Simulation summary

formula, space group, method, formation enthalpy [eV atom⁻¹], experimental value
Ca2AuTe, Cmcm, r2SCAN+rVV10, -1.28, -
C14H10N2O4PtS4, P-1, r2SCAN+rVV10, -0.23, -
Ti3Zn2Al4, C2/m, r2SCAN, -0.37, -
NbNi2Si2, I4/mmm, r2SCAN, -0.60, -
Ac2NBr3, Ibam, r2SCAN+rVV10, -2.22, -
InTa3S6, P63/mcm, r2SCAN, -1.15, -
K2ReBr4F2, C2/m, r2SCAN+rVV10, -1.69, -
NaGaP2Se6, P-31c, r2SCAN+rVV10, -0.48, -
CoAuS2, P63/mmc, r2SCAN, -0.44, -
Cs2SrCaCl6, Fm-3m, r2SCAN+rVV10, -2.69, -
YMg4Ag, Pmma, r2SCAN, -0.14, -
RhIrBi6, P-1, r2SCAN+rVV10, -0.01, -
K3In4Br8, C2/m, r2SCAN+rVV10, -1.20, -
Ta2Ni2Pt, P4/mbm, r2SCAN, -0.45, -
NbPd3Al2, P4/mmm, r2SCAN, -0.70, -
Li3Tl2NiO6, C2/m, r2SCAN+U, -1.34, -
Mg2PtIn, P4/mmm, r2SCAN, -0.55, -
Y6Ir5Au, Immm, r2SCAN, -0.87, -
Ta2W, Cmcm, r2SCAN, -0.08, -
Tb2O3, C2/m, r2SCAN, -3.85, "Tb2O3 (cubic, Ia-3): formation enthalpy = -1865.2 kJ/mol (298 K)"
TlFeTc2O8, P-1, r2SCAN+U, -1.54, -
Cs3CrCl7, P21/c, r2SCAN+U+rVV10, -1.77, -
C13H19NO7, P21, r2SCAN+rVV10, -0.40, -
MnScSn2Te5, Cmc21, r2SCAN+rVV10, -0.59, -
Ba2YbAg5S6, C2/m, r2SCAN, -1.18, -
HgAs2, I4122, r2SCAN+rVV10, 0.04, -
Y2Nb4Zn3C3, C2/c, r2SCAN, -0.54, -
SrAg2In, P63/mmc, r2SCAN, -0.30, -
AuNbS3, P21/m, r2SCAN+rVV10, -0.71, -
Yb5Mn2O12, C2/m, r2SCAN+U, -2.98, -
NaLi2PuBr8, P-1, r2SCAN+rVV10, -1.45, -
Sr2Ga2Al3, C2/m, r2SCAN, -0.33, -